## Zr₃Ti₄N₇ in No. 12, neutral Zr_Ti (site 1 of 2), pure-element reservoirs, 42-atom supercell
GGA-PBEsol results
ΔEf: 0.0 eV